First-principles data

V segregated at the Σ5 (210)[001] symmetric tilt grain boundary in fcc Cu, Cu substitutional site, 2.6 Å off the boundary plane, 1 solute/0.86 nm² by DFT-r2SCAN (remark: this method missed its lab check) => E$_{seg}$ vs. substitutional solute in bulk Cu (E$_{seg}$ < 0: segregation favored) -0.05 eV
amorphous Ga-Zn oxide (Ga:Zn = 1:1), O atom (bonded to 1 Ga and 2 Zn; 3.32 Å from the defect) at an O vacancy (charge +2; the missing O was bonded to 1 Ga and 3 Zn; nearest metals Ga at 2.1 Å, Zn at 2.2 Å, Zn at 2.3 Å, Zn at 2.4 Å and Zn at 3.7 Å) by DFT-r2SCAN (remark: such values missed their lab check; a learned potential made the glass) => ¹⁷O quadrupolar coupling constant C_Q 3.16 MHz, quadrupolar asymmetry 0.51
Ta$_{2}$N (P$\bar{3}$1m, #162), helium interstitial (He$_\text{i}$), another low-energy site, He with 4 Ta and 3 N neighbors, 1.44 Å from the nearest ideal Ta lattice position by DFT-r2SCAN => lowest of the three local vibrational mode energies of He (host atoms fixed) 35 meV, second-lowest of the three local vibrational mode energies of He (host atoms fixed) 59 meV, energy of the highest of the three local vibrational modes of He in a frozen host lattice 96 meV
β-Si$_{3}$N$_{4}$(0001) surface with 6.0 NH$_{2}$/nm² and 6.0 NH/nm², reaction N-H* + In(NMe2)3 → N-In(NMe2)2* + HNMe2 (first ligand exchange), lateral cell size 1.50 nm² by r2SCAN+rVV10 (remark: this method missed its lab check on barriers) => transition-state energy above the adsorbed reactants 0.50 eV, ΔE$_{TS}$ (vs. separated reactants) -0.97 eV, E(TS) − E(adsorbed products) 0.83 eV, overall barrier for reaction and desorption, taken as the largest uphill energy difference from any earlier to any later state 0.57 eV
amorphous indium zinc oxide with an atomic In:Zn ratio of 1:2, O atom (bonded to 4 In; 3.22 Å from the defect) at an O vacancy holding two H (charge +2; as one H on metal and a hydroxyl; the missing O was bonded to 2 In and 2 Zn; nearest metals Zn at 1.9 Å, In at 2.4 Å, Zn at 2.7 Å, In at 2.7 Å and Zn at 3.1 Å) by HSE06 on r2SCAN geometries (remark: such values missed their lab check; a learned potential made the glass) => ¹⁷O quadrupolar coupling constant C_Q 2.15 MHz
OH-terminated α-cristobalite SiO$_{2}$(101) with 4.9 OH nm⁻² as single silanols, reaction O-Y(C5H5)2* + H2O → O-Y(C5H5)(OH)* + CpH (co-reactant's ligand exchange; following O-H* + YCp3 → O-Y(C5H5)2* + CpH; the grafted Y is bonded to one O and one OH of the surface), lateral cell size 1.63 nm² by HSE06-D3(BJ)//r2SCAN+rVV10 with a ωB97M-V cluster correction (remark: not checked against measurements) => E(separated products) − E(separated reactants) 0.84 eV, reaction energy from isolated reactants to adsorbed products (before desorption) -0.23 eV, E$_{des}$ of the gas-phase product 1.07 eV
HF$_{2}$⁻-induced splitting of Si(OSiH$_{3}$)F$_{2}$-OSiH$_{3}$ (SiO$_{2}$ model cluster) at its Si–O bond under aqueous conditions, 1 further explicit water, [etchant] = 1 M, associative path, not the lowest found by r2SCAN-D4/SMD//B3LYP-D4 (remark: this method missed its lab check; with so few waters the barrier may be far off) => largest free energy barrier at 25 °C measured from the reactants or any preceding minimum 42.2 kJ/mol
tetragonal (P42/nmc) ZrO2 with Si on 6.25% of the cation sites and Ti on 6.25% of the cation sites, stress-free, one quasi-random Zr28Si2Ti2O64 cell by HSE06 on r2SCAN+rVV10 geometries (remark: the same calculation in r2SCAN+rVV10 missed its lab check; the monoclinic phase is strongly distorted) => energy difference from the monoclinic phase, E − E$_{monoclinic}$ 16.1 meV per formula unit
solid SrF$_{2}$ (Fm-3m), etch reaction SrF2(s) + 2 CH3COOH(g) → Sr(CH3COO)2(g) + 2 HF(g) by r2SCAN+rVV10 => overall reaction energy per atom removed 3.89 eV
Mo_Cu at the (211) twin boundary in θ-CuAl$_{2}$, Cu substitutional site, 0.7 Å off the boundary plane, 1 solute/0.74 nm² by DFT-r2SCAN (remark: not checked against measurements) => segregation energy relative to a substitutional site in bulk CuAl$_{2}$ (negative = favorable segregation) -0.42 eV
GaN, layered hexagonal, buckling suppressed by constraint, cation-site dopants Mg (8.33%) and Zr (8.33%), lattice-matched in plane to wurtzite (0001), biaxially strained by -2%, one SQS supercell (Ga$_{40}$Mg$_{4}$Zr$_{4}$N$_{48}$) by HSE06 on r2SCAN+rVV10 geometries (remark: not checked against measurements) => valence-band edge referenced to that of the wurtzite film, with anion-site alignment 0.20 eV, conduction-band edge referenced to that of the wurtzite film, with anion-site alignment 0.06 eV
amorphous indium gallium zinc oxide with an atomic ratio of In:Ga:Zn = 1:4:1, O atom (bonded to 3 Ga and 1 Zn; 3.29 Å from the defect) at interstitial H (charge +1; as a hydroxyl; nearest metals Ga at 2.3 Å, Zn at 2.4 Å, Zn at 2.4 Å, Ga at 2.7 Å and Ga at 3.0 Å) by DFT-r2SCAN (remark: not checked against measurements; a learned potential made the glass; without the cell's charged background, about 0.2 eV higher per unit of positive charge; with the core hole its sign may differ) => initial-state O 1s binding energy relative to the average for oxygen in the defect-free film 0.51 eV, O 1s binding energy shift in the initial-state approximation, relative to the same atom without the defect 0.11 eV
Cl on O's site in amorphous In-Ga oxide (In:Ga = 1:5), mean over sites by DFT-r2SCAN (remark: a learned potential made the glass; not checked against measurements; the sites that gave a value needn't be typical) => energy change on filling the oxygen vacancy from ½Cl$_{2}$ (charge +2 before and +1 after, Fermi level at the conduction band edge, negative if favourable) -2.19 eV
gaseous InCl(OtBu), name: (tert-butoxo)chloroindium by G0W0@ωB97X-D3(BJ)//ωB97X-D3(BJ) (remark: not checked against measurements) => BE of occupied level 19 (levels counted from the highest, degeneracies grouped) 25.2 eV, BE of occupied level 20 (levels counted from the highest, degeneracies grouped) 25.3 eV, BE of occupied level 21 (levels counted from the highest, degeneracies grouped) 25.3 eV, BE of occupied level 22 (levels counted from the highest, degeneracies grouped) 30.0 eV
gaseous SnMe(NMe2), name: (dimethylamido)(methyl)tin by binary-encounter-Bethe (BEB) theory on G0W0 levels//ωB97X-D3(BJ) (remark: not checked against measurements) => ionization rate constant K$_{iz}$ for Maxwellian electrons at T$_{e}$ = 2 eV 9.5e-16 m³/s, ionization rate constant K$_{iz}$ for Maxwellian electrons at T$_{e}$ = 3 eV 5.8e-15 m³/s, ionization rate constant K$_{iz}$ for Maxwellian electrons at T$_{e}$ = 5 eV 3e-14 m³/s, ionization rate constant K$_{iz}$ for Maxwellian electrons at T$_{e}$ = 10 eV 1.3e-13 m³/s
amorphous Ga$_{2}$O$_{3}$, Ga atom (bonded to 4 O and 1 H; to 4 O without the defect; 1.70 Å from the defect) at an O vacancy holding one H (charge +1; as H on metal; the missing O was bonded to 3 Ga; nearest metals Ga at 1.7 Å, Ga at 2.1 Å, Ga at 2.3 Å, Ga at 3.3 Å and Ga at 3.3 Å) by DFT-r2SCAN (remark: such values missed their lab check; a learned potential made the glass) => NQCC C_Q for Ga-71 15.3 MHz, quadrupolar asymmetry 0.69